First-principles data

In3P2As (C222) by HISS => calculated smallest direct gap 1.347 eV
Be2CdPbSe4 (I-4) by HSE06 => calculated smallest direct gap 2.313 eV
As2O3 (arsenic trioxide) (P31c) by HSE06 => calculated smallest direct gap 4.066 eV; vs observed: As2O3 (monoclinic, P21/c): band gap = 4.0 eV
ScGaAl2N4 (Cmmm), +1.5% axial strain along [100] at fixed cross-section by optB88-vdW => calculated smallest direct gap 2.311 eV
InAlPAs (P3m1), at 3 GPa by HSE06 => calculated smallest direct gap 2.271 eV
Sr2PtO4 (Cmmm), cell parameters taken from Ca2PtO4 by evGW0@r2SCAN => calculated smallest direct gap 3.646 eV
SnZnO2 (P63mc) by HSE06 => calculated smallest direct gap 1.875 eV
H2HgNCl (Pmma), +1% axial strain along [010] at fixed cross-section by DD-r2SCANH => calculated smallest direct gap 5.100 eV